First-principles data

[r2SCAN] CaMnFeGe2 (space group P4/nmm), (102)-oriented surface: electron work function = 3.63 eV
[HSE06, with r2SCAN's spin-orbit correction] Sr5Bi2Se2S6 (space group P-3m1): calculated absorber band gap in the cell = 0.80 eV
[HSE06] Dy3CrS6 (space group Pnnm): ρ = 6.13 g cm⁻³, signed distance to the hull of all other phases (positive above) = 2 meV atom⁻¹
[r2SCAN] BaAu5 (space group P6/mmm): incompressibility = 92 GPa
[PBEsol] SrPdSb (space group Pnma): incompressibility = 71 GPa
[diffusion Monte Carlo on cohesion (with LDA's fixed nodes, against r2SCAN+rVV10)] NaBaTeF (space group P4/nmm): cohesive energy correction ΔE_coh from diffusion quantum Monte Carlo = -0.13 eV per atom
[r2SCAN] Mn3Co4Al (space group Im-3m): magnetic moment per atom = 1.51 μB/atom
[HSE06] SrPb2SnTe4 (space group P4/mmm): calculated direct band gap = 1.23 eV
[r2SCAN+U] Cu2CoSiO5 (space group C2/m): maximum on-site magnetic moment = 2.61 μB, μ_0M_s = 0.00 T, E(lowest non-FM order) − E(FM) = -7 meV per magnetic atom
[r2SCAN] Ba3ErMn2O9 (space group P6_3/mmc) (remark: 4f moments left out): magnetic moment per atom = 0.33 μB/atom
[HSE06] SrCaMgP2 (space group Cmc2_1): calculated direct band gap = 2.09 eV
[r2SCAN] LaPt2GaSi (space group P4/nmm), (110)-oriented surface: surface formation energy = 1.35 J m-2